First-principles data

crystal & system & theory & remark & isotropic ²⁹Si hyperfine parameter A_iso [MHz] & anisotropic ²⁹Si hyperfine constant b (A∥ = a + 2b) [MHz] \\
\hline
silicon & complex formed by a C interstitial and C on a lattice site, charge -1, spin 1/2, about C2v symmetry, nucleus: Si with 1 C at 1.85 Å and 3 Si at 2.34 to 2.43 Å, 2.77 Å from the atom with the most spin, mean of 2 alike & PBEsol on HSE06 geometries & the isotropic part lacks core polarization & -114 & -4.39 \\